When the gas-phase reaction [Li(NH2)]2 → 2 Li(NH2) is calculated with PBE0-D3(BJ) (remark: not checked against measurements), the dissociation enthalpy at 298 K is 259.1 kJ/mol and the reaction entropy at 298 K and 1 bar is 160 J/(mol K). We ran r²SCAN-D4//PBE0-D3(BJ) on the gas-phase reaction [BMe2Et]2 → 2 BMe2Et (remark: not checked against measurements; the dimer is a loose pair) and found that its dissociation enthalpy at 298 K is 10.4 kJ/mol. When the gas-phase reaction [La(OEt)3]2 → 2 La(OEt)3 is calculated with PBE0-D3(BJ) (remark: not checked against measurements), the dissociation enthalpy at 298 K is 209.8 kJ/mol and the reaction entropy at 298 K and 1 bar is 245 J/(mol K). When the gas-phase reaction [Hf(NH2)4]2 → 2 Hf(NH2)4 is calculated with r²SCAN-D4//PBE0-D3(BJ) (remark: not checked against measurements), the dissociation enthalpy at 298 K is 149.0 kJ/mol. When the gas-phase reaction [Sr(OiPr)2]2 → 2 Sr(OiPr)2 is calculated with PBE0-D3(BJ) (remark: not checked against measurements), the dissociation enthalpy at 298 K is 249.1 kJ/mol and the reaction entropy at 298 K and 1 bar is 233 J/(mol K). We ran r²SCAN-D4//PBE0-D3(BJ) on the gas-phase reaction [Cu(OAc)]2 → 2 Cu(OAc) (remark: not checked against measurements) and found that its dissociation enthalpy at 298 K is 417.0 kJ/mol. When the gas-phase reaction [Ti(OEt)4]2 → 2 Ti(OEt)4 is calculated with PBE0-D3(BJ) (remark: not checked against measurements), the dissociation enthalpy at 298 K is 104.6 kJ/mol and the reaction entropy at 298 K and 1 bar is 269 J/(mol K). When the gas-phase reaction [LiH]2 → 2 LiH is calculated with ωB97M(2)//PBE0-D3(BJ) (remark: not checked against measurements), the dissociation enthalpy at 298 K is 195.7 kJ/mol.